formula; case; functional; remark; result
amorphous HfO2 with 6.7 OH per nm²; "HfI4 adsorbed on a full inhibitor layer of acetic acid (bound by AcOH + OH* → C2H3O2* + H2O; 6.7 per nm²), 1.19 nm² cell"; transition-state theory on ωB97M-V//r2SCAN+rVV10; "not checked against measurements; one patch of a glass that a learned potential made; with estimated vibrations"; "Arrhenius activation energy of molecular desorption (250 °C) 1.80 eV; log10 of the rate constant of molecular desorption in s⁻¹ (150 °C) -2.2; log10 of the rate constant of molecular desorption in s⁻¹ (250 °C) 1.9; log10 of the rate constant of molecular desorption in s⁻¹ (350 °C) 4.6"
two-layer HfSe2 in antiparallel alignment with one layer translated half the way from AbC AcB to AbC BaC stacking; stacking order: bottom → top, anions: uppercase, doping: symmetric dual gate, carrier temperature: 300 K, geometry: fixed; LDA; not checked against measurements; electronic free energy relative to AbC AcB stacking with 3×10¹³ electrons per cm² 12.19 meV per unit cell
4H-SiC; C monovacancy adjacent to a Ti substitutional on Si, on a hexagonal C lattice site and a quasi-cubic Si lattice site, total spin moment 0 μB in the 0 charge state and 1 μB in the -1 charge state; r2SCAN; "the spin is unsure; a lower electronic state was found; such values missed their lab check"; "relaxation energy (charge 0, from the geometry of charge -1) 0.43 eV; Huang Rhys factor (charge 0, from the geometry of charge -1) 8.7; effective phonon energy (charge 0, along the 0/-1 configuration coordinate) 43 meV; relaxation energy (charge -1, from the geometry of charge 0) 0.44 eV; Huang Rhys factor (charge -1, from the geometry of charge 0) 8.6; effective phonon energy (charge -1, along the 0/-1 configuration coordinate) 45 meV"
cleavage of fluorine from surface-bound TiF2, with TiF and F both staying adsorbed, on C54-TiSi2(111) terminated by silicon; -; rev-vdW-DF2; this method missed its lab check; activation barrier from the adsorbed reactant 0.35 eV